1. BeTe(001) contacted by Pt<sub>2</sub>Ge: DFT-r2SCAN interface energy 0.623 J/m²